First-principles data

the tetragonal YbPb(101) surface [P4/mmm, no. 123] (8.3 Å thick film) was studied in MS-PBEl (remark: doubtful), where its DOS near E$_{F}$ (about ±0.2 eV) equals 0.393 states/eV per atom.
tetragonal Sr$_{2}$Pt$_{2}$Pd$_{2}$P$_{3}$ [I-4m2, no. 119] was studied in DFT-r2SCAN, where its DOS near E$_{F}$ (about ±0.2 eV) equals 0.353 states/eV per atom.
Within rVV10, a sheet of TaSn2Se6 [C2/m] (1 layer) is found to have a DOS near E$_{F}$ (about ±0.2 eV) of 0.245 states/eV per atom.
Within DFT-r2SCAN, the tetragonal Ti$_{5}$Ru$_{4}$Zn(101) surface [P4/mmm, no. 123] (9.0 Å thick film) is found to have a DOS near E$_{F}$ (about ±0.2 eV) of 0.536 states/eV per atom.
the orthorhombic TiV$_{2}$Mn(100) surface [Immm, no. 71] (8.8 Å thick film) was studied in DFT-r2SCAN (remark: doubtful), where its DOS near E$_{F}$ (about ±0.2 eV) equals 0.889 states/eV per atom, its spin polarisation near the Fermi level equals 20.54 % and its maximum site-projected spin moment equals 4.098 Bohr magnetons.
Within DFT-r2SCAN, a (001) slab of Au$_{2}$Ag$_{3}$Zn$_{6}$ (film thickness ~10 Å, plane indexed on the ordered lattice, Cu replacing the outermost Au atoms) (remark: doubtful) is found to have a DOS near E$_{F}$ (about ±0.2 eV) of 0.313 states/eV per atom.
orthorhombic Ag$_{7}$Al$_{3}$ [Pmm2, no. 25] was studied in r2SCAN+D3(BJ) (remark: doubtful), where its DOS near E$_{F}$ (about ±0.2 eV) equals 0.264 states/eV per atom.
Within DFT-PBEsol, Fe3Pt2Ni5 [P4/mmm] is found to have a DOS near E$_{F}$ (about ±0.2 eV) of 1.093 states/eV per atom, a spin polarisation near the Fermi level of -49.35 %, a modulus of rigidity (Hill average) of 96.37 GPa, an isotropic Young's modulus in the Voigt–Reuss–Hill (VRH) scheme of 253.3 GPa, an elastic tensor component C$_{11}$ of 413.0 GPa and an elastic tensor component C$_{12}$ of 106.4 GPa.
The (11-20) surface of NiAl [P3m1] (6.8 Å film) was studied in DFT (LDA), where its DOS near E$_{F}$ (about ±0.2 eV) equals 0.673 states/eV per atom.
Within DFT-HSE06, a (101) film of Ta3B2 (about 9 Å thick, with Nb for the outermost Ta) is found to have a DOS near E$_{F}$ (about ±0.2 eV) of 0.321 states/eV per atom.
Within DFT-PBEsol, tetragonal TiHg [P4/mmm, no. 123] is found to have a DOS near E$_{F}$ (about ±0.2 eV) of 1.102 states/eV per atom, a mean Fermi velocity ⟨v$_{F}$⟩ of 3.432 10⁵ m/s, a spin polarisation near the Fermi level of -19.35 % and a maximum site-projected spin moment of 0.573 Bohr magnetons.
Within DFT-HSE06, the hexagonal MgYPd(10-10) surface [P-62m, no. 189] (19.2 Å thick film) is found to have a DOS near E$_{F}$ (about ±0.2 eV) of 0.693 states/eV per atom.
Within DFT-PBEsol, the (010) surface of VW2GeSi5 [Fmm2] (20.4 Å film) is found to have a DOS near E$_{F}$ (about ±0.2 eV) of 0.462 states/eV per atom.
Within DFT-r2SCAN, a (100) slab of AgCu$_{4}$Al$_{2}$ (~8 Å thick, indexed on the ordered crystal's axes) is found to have a DOS near E$_{F}$ (about ±0.2 eV) of 0.306 states/eV per atom.
the tetragonal Zr$_{4}$AgZn(110) surface [P4/mmm, no. 123] (6.9 Å thick film) was studied in BEEF-vdW, where its DOS near E$_{F}$ (about ±0.2 eV) equals 1.388 states/eV per atom.
A (110) slab of Nb$_{2}$IrPd (≈8-Å-thick layer) was studied in DFT (LDA), where its DOS near E$_{F}$ (about ±0.2 eV) equals 0.920 states/eV per atom.
Within DFT (LDA), the tetragonal PdAuSn(110) surface [I4mm, no. 107] (7.5 Å thick film) is found to have a DOS near E$_{F}$ (about ±0.2 eV) of 0.444 states/eV per atom.
orthorhombic Au$_{6}$Ag$_{2}$Ge [Cmmm, no. 65] was studied in EV93, where its DOS near E$_{F}$ (about ±0.2 eV) equals 0.324 states/eV per atom.
The (010) surface of YbPd2Si [Pnma] (10.3 Å film) was studied in DFT-r2SCAN (remark: doubtful), where its DOS near E$_{F}$ (about ±0.2 eV) equals 2.628 states/eV per atom.
the hexagonal WRh$_{3}$(10-11) surface [P6$_{3}$/mmc, no. 194] (9.6 Å thick film) was studied in r2SCAN+SOC, where its DOS near E$_{F}$ (about ±0.2 eV) equals 0.973 states/eV per atom.
Within DFT-HSE06, the tetragonal Nb$_{5}$VW$_{4}$(101) surface [P4/mmm, no. 123] (9.4 Å thick film) is found to have a DOS near E$_{F}$ (about ±0.2 eV) of 0.672 states/eV per atom.
the rhombohedral PtAg$_{2}$Cu$_{3}$(11-20) surface [R3m, no. 160] (5.4 Å thick film) was studied in DFT-r2SCAN (remark: doubtful), where its DOS near E$_{F}$ (about ±0.2 eV) equals 0.361 states/eV per atom.
Within DFT (LDA), tetragonal TiCoNiCu [P4mm, no. 99] is found to have a DOS near E$_{F}$ (about ±0.2 eV) of 0.548 states/eV per atom, a mean Fermi velocity ⟨v$_{F}$⟩ of 1.888 10⁵ m/s and a maximum site-projected spin moment of 0.000 Bohr magnetons.
Within N12, tetragonal HfCu$_{4}$Zn$_{4}$ [I4/mmm, no. 139] is found to have a DOS near E$_{F}$ (about ±0.2 eV) of 0.320 states/eV per atom.
the hexagonal Pt$_{2}$Pd$_{7}$(10-10) surface [P-62m, no. 189] (19.7 Å thick film) was studied in DFT-r2SCAN, where its DOS near E$_{F}$ (about ±0.2 eV) equals 1.929 states/eV per atom.
Within rMS-RPBEl, Sc2AgGa2 [C2/m] is found to have a DOS near E$_{F}$ (about ±0.2 eV) of 0.556 states/eV per atom.
Within DFT-PBEsol, tetragonal ZrTiAg [I4mm, no. 107] is found to have a DOS near E$_{F}$ (about ±0.2 eV) of 0.732 states/eV per atom, a mean Fermi velocity ⟨v$_{F}$⟩ of 3.304 10⁵ m/s, a modulus of rigidity (Hill average) of 45.39 GPa, an isotropic Young's modulus in the Voigt–Reuss–Hill (VRH) scheme of 120.7 GPa, an elastic tensor component C$_{11}$ of 178.0 GPa and an elastic tensor component C$_{12}$ of 63.93 GPa.
the cubic indium(001) surface [P4$_{1}$32, no. 213] (8.1 Å thick film) was studied in GAM (remark: doubtful), where its DOS near E$_{F}$ (about ±0.2 eV) equals 0.427 states/eV per atom.
tetragonal Ni$_{4}$AgAl$_{5}$ [P4/mmm, no. 123] was studied in DFT (LDA), where its DOS near E$_{F}$ (about ±0.2 eV) equals 0.368 states/eV per atom.
the trigonal In$_{3}$PSb$_{2}$(11-20) surface [P-3m1, no. 164] (6.0 Å thick film) was studied in DFT-r2SCAN, where its DOS near E$_{F}$ (about ±0.2 eV) equals 0.440 states/eV per atom.
the cubic TiW$_{3}$(110) surface [Fm-3m, no. 225] (6.7 Å thick film) was studied in DFT-r2SCAN, where its DOS near E$_{F}$ (about ±0.2 eV) equals 0.959 states/eV per atom.
Within DFT-r2SCAN, the orthorhombic Ti$_{5}$In(010) surface [Amm2, no. 38] (7.3 Å thick film) is found to have a DOS near E$_{F}$ (about ±0.2 eV) of 1.334 states/eV per atom.